## Hf substituting for Ga near the a-HfO2/a-InGa3Zn2O8 interface, within a-InGa3Zn2O8, 0.7 Å beyond interface 2, first shell of 4 O
HSE results
remark: one site in one model; shallow levels aren't counted
stable charge across the gap of amorphous InGa3Zn2O8: 1 e

## Ti substituting for Al near the a-Al2O3/a-InGa3Zn2O8 interface, within a-InGa3Zn2O8, 0.0 Å beyond interface 1, first shell of 5 O
HISS results
remark: one site in one model; shallow levels aren't counted
stable charge across the gap of amorphous InGa3Zn2O8: 1 e